Simulation summary

Q: What does r2SCAN-D4/SMD//B3LYP-D4 give for the breaking by F⁻ in the presence of NH$_{4}$⁺, in water, of the Si-Si bond of an edge Si(OH)$_{2}$-Si on a ten-atom silicon cage capped with H (a (100)-face cluster model of silicon) (reactants plus 3 explicit H2O, preformed etchant complex conc. 1 M, associative mechanism) (remark: this method missed its lab check)?
A: The Gibbs energy barrier at 25 °C (largest rise from the reactants or any minimum reached first) is 35.2 kJ/mol and the log10 of the Eyring rate per bond in s⁻¹ (25 °C, 1 mol/L of preassociated etchant) is 6.6.

Q: What does HSE06 on r2SCAN+rVV10 geometries give for a WS$_{2}$ multilayer of 6 layers in the AbA BcB AbA CaC BcB CaC stacking order (registry given bottom first, anions in caps) (remark: not checked against measurements)?
A: The calculated band gap is 1.61 eV.